{"formula": "CrB-type NbB", "sg": "Cmcm", "xc": "r²SCAN", "electronic DOS in a window of about ±0.2 eV centered on the Fermi energy [states/eV per atom]": 0.227, "average vF [10⁵ m/s]": 6.102, "ħω_p (directional average) [eV]": 4.861, "mean ρ0 × λ over crystal directions [10⁻¹⁶ Ω m²]": 14.49}
{"formula": "Ti2TaC3", "sg": "P-3m1", "xc": "GGA-PBEsol", "electronic DOS in a window of about ±0.2 eV centered on the Fermi energy [states/eV per atom]": 0.256, "ħω_p (directional average) [eV]": 5.224, "intraband plasma frequency ωp (E ∥ ab) [eV]": 5.127, "ħω_p,c [eV]": 5.413, "mean ρ0 × λ over crystal directions [10⁻¹⁶ Ω m²]": 12.02, "ρ0λ within the basal plane [10⁻¹⁶ Ω m²]": 12.50}
{"formula": "tetragonal PbTiO3", "sg": "P4mm", "case": "-2.4% biaxial strain in the (001) plane", "xc": "PBE+U", "E_strained − E_unstrained [meV/atom]": 6.043, "average in-plane stress (σxx + σyy)/2 (tensile > 0) [GPa]": -1.806}
{"formula": "face-centered tetragonal indium", "xc": "GGA-PBEsol", "electronic DOS in a window of about ±0.4 eV centered on the Fermi energy [states/eV per atom]": 0.425}
{"formula": "AgCd", "sg": "Pm-3m", "case": "at 1.5 GPa", "xc": "GGA-PBE", "electronic DOS in a window of about ±0.2 eV centered on the Fermi energy [states/eV per atom]": 0.246, "average vF [10⁵ m/s]": 14.69, "ħω_p (directional average) [eV]": 9.314, "mean ρ0 × λ over crystal directions [10⁻¹⁶ Ω m²]": 8.782}
{"formula": "CuLi2Sn", "sg": "F-43m", "xc": "GGA-PBEsol", "remark": "without LO-TO splitting", "highest phonon wavenumber at q = 0 (without LO–TO splitting) [1/cm]": 394}
{"formula": "VCr3", "sg": "Fm-3m", "xc": "SCAN", "remark": "doubtful", "ΔE_mix vs. Im-3m V and Im-3m Cr [meV/atom]": -61.26}
{"formula": "S2TlY", "sg": "R-3m", "case": "lattice fixed to that of KYS2", "xc": "HSE06@PBE", "calculated band gap Eg [eV]": 2.13}
{"formula": "Al2PSb", "sg": "P-4m2", "case": "under uniaxial strain of +1.5% in the [001] direction, other dimensions fixed", "xc": "PBE+D3", "hole eff. mass (directional harmonic avg.) [mₑ]": 0.235}
{"formula": "C3Ti2Zr", "sg": "P-3m1", "xc": "GGA-PBEsol", "density ρ [g/cc]": 5.689, "nearest-neighbor distance averaged over all atoms [angstrom]": 2.197, "a-axis lattice constant [angstrom]": 3.136, "c [angstrom]": 7.642, "mean Ti-site bond distance (CN = 6) [angstrom]": 2.180}
{"formula": "C3TaZr2", "sg": "P-3m1", "xc": "GGA-PBEsol", "ΔEf [eV atom⁻¹]": -0.88}
{"formula": "Ge3Si", "sg": "P-4m2", "case": "+1.5% uniaxial strain parallel to [001]", "xc": "GW (G0W0@PBE)", "calculated band gap Eg [eV]": 0.63}